Computed values

We ran r2SCAN molecular dynamics on the recoil ejection of RuO from the surface of pristine Ru(10-10) after an uptake of 13.1 O atoms nm⁻² (kick along the outward normal to the entire RuO group with the ligands it shares with neighbours, 8 Ru–Ru, 2 Ru–O and 2 O–Ru surface bonds, Ru 1.59 Å beneath the top atom, cell area 0.92 nm², 0 K) (remark: not checked against measurements) and found that its estimated outward kinetic energy of the ejected RuO after a recoil of 10.74 eV is 0.09 eV, its estimated outward kinetic energy of the ejected RuO after a recoil of 11.86 eV is 1.07 eV and its estimated outward kinetic energy of the ejected RuO after a recoil of 13.13 eV is 2.02 eV.